With DFT (r2SCAN), we obtain for IrCa3O5 in C2/c, No. 15 a ρ of 5.38 g cm⁻³, an E_hull (compound itself excluded from the hull) of 95 meV/atom and a cohesive energy per atom of 5.46 eV per atom.
Calculations on Mn4Si in Pm-3m, No. 221 with DFT (r2SCAN) yield a magnetic moment of 1.18 μ_B/atom.
With r²SCAN+rVV10, we obtain for Ru3As2 in P-4m2 a magnetic moment of 0.54 μ_B/atom.
With r²SCAN+U, we obtain for AuCrTiMoO6 in P1 an average volume per atom of 14.6 Å³/atom.
With r²SCAN+U, we obtain for CoLaSr2O5 in P4/nmm, No. 129 an average volume per atom of 13.9 Å³/atom.
With DFT (r2SCAN), we obtain for RhSr3O5 in P-1, No. 2 (remark: the magnetic order is undecided) a site magnetic moment (max.) of 0.63 Bohr magnetons, a saturation magnetic polarisation Js of 0.06 T, a spin polarization ratio at the Fermi energy (absolute value) of 92 % and an E(lowest non-FM order) − E(FM) of 1 meV per magnetic atom.
With hybrid DFT (HSE06), we obtain for LiMg8Mn2ScV3O15 in Cm a formation enthalpy of -2.65 eV per atom.
Calculations on a (010)-oriented surface of NbFeTe2 in Pmna, No. 53 with r²SCAN+rVV10 yield a work function of 4.52 eV.
With r²SCAN+rVV10, we obtain for GaGeBi2 in P-3m1, No. 164 a ρ of 7.26 g cm⁻³, an E_hull (compound itself excluded from the hull) of 202 meV/atom, a cohesive energy per atom of 2.84 eV per atom and a Fermi-level density of states of 0.24 per eV per atom.
With DFT (r2SCAN), we obtain for WPt2O5 in Pm, No. 6 an average volume per atom of 13.6 Å³/atom.
Calculations on Sn2Sr in P-3m1, No. 164 (start: HSE06) with G0W0@HSE06 with spin-orbit coupling yield a G₀W₀ margin of the topological class of 0.80 eV, an E_inv (G0W0, negative for inverted bands) of -1.04 eV and a lasting inversion energy E_inv at the G_0W_0 level of -0.80 eV.
With DFT (r2SCAN), we obtain for Fe17ZnMg6O31N in P1, No. 1 an average volume per atom of 10.4 Å³/atom.